According to PBE0-1/3, a La atom occupying an Y lattice site (La_Y) (site 2 of 2) in Br1 H1 I1 Y1 [P-6m2, hexagonal] (substituted fraction x = 1/8) has a calculated widest gap in the density of states around E_F of 5.253 eV and a calculated gap between the highest occupied and lowest unoccupied levels of 5.253 eV.

According to LDA, a (100)-oriented surface of S1 Se1 Te1 Zn3 [Imm2, orthorhombic] (4.0 Å thick film) (remark: doubtful: it includes the strain energy of another functional's geometry) has a specific surface energy of 0.50 J m⁻².

At the r2SCAN level, a (001)-oriented surface of Ag1 Au6 In3 [P2_1/m, monoclinic] (10.1 Å thick film) shows a mean nearest-neighbour (NN) spacing of 2.815 angstrom, a film thickness (nucleus to nucleus) of 8.667 angstrom and a shortest nearest-neighbor distance of 2.757 angstrom.

According to r2SCAN, Ir3 Ta1 [R-3m, rhombohedral] has a heat of formation of -0.74 eV atom⁻¹.